Simulation summary

formula	space group	case	method	remark	result	experimental value
FeGeOSe	Pca2_1, no. 29	isolated sheet, N = 2 layers	r2SCAN+rVV10	not the ground state; doubtful: the cells may differ in a second way, such as a distortion that only some of them made, so their differences needn't come from the stated change	maximum local spin moment 3.479 Bohr magnetons	-
Ti3MnFe2	P4/mmm	Mg substituting for Mn, 1 in 4	r2SCAN+rVV10	doubtful	electronic DOS in a window of about ±0.4 eV centered on the Fermi energy 0.831 states/eV per atom; spin polarization near the Fermi level -27.08 %; net spin magnetization integrated over the cell 7.496 Bohr magnetons; maximum local spin moment 3.191 Bohr magnetons	-
Pt2Ti2GeSi	R3m, no. 160	neutral Pt_Si center (site 1 of 2), supercell size: 48 atoms, reference: pure elements	PET-OMat-S (machine-learned potential)	-	formation energy 1.92 eV	-
tantalum silicide (Ta2Si)	I4/mcm, no. 140	Ni_Ta center, 1/16 substitution	DFT-PBEsol	-	substitution energy E_sub 1.18 eV	-
Zr5RhZn4 intermetallic	P4/mmm, no. 123	(110) facet, 9.4 Å thick	DFT (r2SCAN)	-	γ_surf 1.78 J m⁻²	-
Y4Zn3Sn intermetallic	R-3m, no. 166	Er_Y center (next to 1 Sn, 6 Y and 7 Zn), 1/16 substitution	PET-OMat-S (machine-learned potential)	-	substitution energy E_sub 0.05 eV	-
copper molybdenum selenide (Cu2MoSe4)	P-42m, no. 111	isolated sheet, 1L	rev-vdW-DF2	-	theoretical lowest direct bandgap 1.282 eV	-
scandium niobium boride (Sc2NbB6)	P6/mmm, no. 191	-	OFR2	-	electronic DOS in a window of about ±0.4 eV centered on the Fermi energy 0.179 states/eV per atom	-
Ag4CdGe2S7	Cc	-	hybrid DFT (HSE06)	doubtful: it includes the strain energy of another functional's geometry	enthalpy of formation -0.40 eV atom⁻¹	-
Y3Fe2B2N3	I4/mmm	(100) surface, 5.1 Å film	DFT (LDA)	-	net magnetization 0.32 μB per atom	-
Ni3Pt3Al2 intermetallic	Fmmm, no. 69	-	PBEsol+DMFT	-	largest long-lived d-shell local moment in the paramagnetic state 0.253 Bohr magnetons; instantaneous d-shell moment (maximum over sites) 1.032 Bohr magnetons; effective mass enhancement 1.734	-
Cu4CaSbAs	Cmmm, no. 65	-	PET-OMat-S (machine-learned potential)	-	K_0 83 GPa	-
calcium copper oxide (CaCu2O3)	Pmmn, no. 59	Li_Ca center, 1/8 substitution	SOGGA	doubtful: it includes the strain energy of another functional's geometry	substitution energy E_sub 2.74 eV	-
UHg2	P6/mmm	(10-10) surface, 8.8 Å film	DFT-PBEsol	-	γ_surf 1.16 J m⁻²	-
In3Ga4AsSb6	P1	neutral Sb vacancy (site 2 of 6), 28-atom cell	hybrid DFT (HSE06)	-	theoretical energy gap between occupied and unoccupied states 0.000 eV	-
V2Fe intermetallic	P-3m1, no. 164	-	PET-OMat-S (machine-learned potential)	without LO-TO splitting	highest optical phonon frequency at Γ 303 cm⁻¹	-
α-W	-	Zr_W center, 1/32 substitution	DFT (r2SCAN)	doubtful	substitution energy E_sub 0.04 eV	-
Ir2CoMoTi2Si3	Amm2, no. 38	-	PET-OMat-S (machine-learned potential)	-	K_0 212 GPa	-
sodium copper nitride (Na5CuN2)	I4/mmm, no. 139	-	DFT (r2SCAN)	-	enthalpy of formation 0.07 eV atom⁻¹	-
AuK2IBr4	C2/m, no. 12	-	vdW-DF-cx	doubtful: it includes the strain energy of another functional's geometry	energy of mixing ΔE_mix (reference states: K2AuI5 and K2AuBr5, both in space group C2/m) -3.294 meV atom⁻¹	-
magnesium hafnium arsenide (MgHfAs2)	R3m, no. 160	(11-20) facet, 9.5 Å thick	DFT (LDA)	-	work function Φ 4.72 eV	-
strontium nickel oxide (SrNiO3)	Pm-3m, no. 221	Zn_Ni center, 1/8 substitution	AM05	doubtful: it includes the strain energy of another functional's geometry	substitution energy E_sub -0.39 eV	-
NaBTiO4	I-4, no. 82	-	HISS	-	theoretical VBM–CBM gap 6.74 eV	-
Mn2Ga5	P4/mbm	(100) surface, 4.3 Å film	DFT (r2SCAN)	doubtful: it includes the strain energy of another functional's geometry	γ_surf 1.27 J m⁻²	-
cadmium zinc selenide (Cd5ZnSe6)	P31m, no. 157	-	hybrid DFT (HSE06)	-	theoretical VBM–CBM gap 1.65 eV	-
Zn3Cd2S2Se3	Imm2, no. 44	Sb_Zn center (next to 2 S and 2 Se), 1/9 substitution	hybrid DFT (HSE06)	-	theoretical largest E_g near the Fermi energy 1.065 eV; theoretical energy gap between occupied and unoccupied states 0.324 eV; net spin magnetization integrated over the cell 1 Bohr magnetons; maximum local spin moment 0.438 Bohr magnetons	-
RuCoGa2 intermetallic	Fm-3m, no. 225	(110) facet, 4.1 Å thick	hybrid DFT (HSE06)	doubtful	work function Φ 4.39 eV	-
NpS	Pm-3m	-	DFT-PBEsol	-	electronic DOS in a window of about ±0.4 eV centered on the Fermi energy 2.308 states/eV per atom; spin polarization near the Fermi level 82.93 %; maximum local spin moment 3.817 Bohr magnetons	NpS (Fm-3m): ordered moment = 0.9 μB (for Np, 4.2 K)
iridium boride (Ir3B2)	Fdd2, no. 43	(010) facet, 9.0 Å thick	r2SCAN+SOC	-	γ_surf 2.78 J m⁻²	-
Ti4Si2CN	P-3m1, no. 164	Ge_Si center, 1/8 substitution	DFT (r2SCAN)	-	substitution energy E_sub 0.00 eV	-
Hf3Ta2Ga3	P-31m	neutral Hf vacancy, 48-atom cell	r2SCAN+SOC	-	electronic DOS in a window of about ±0.4 eV centered on the Fermi energy 0.605 states/eV per atom	-
NbAu4 intermetallic	I4/m, no. 87	(110) facet, 4.5 Å thick	DFT (r2SCAN)	-	electronic DOS in a window of about ±0.2 eV centered on the Fermi energy 0.845 states/eV per atom	-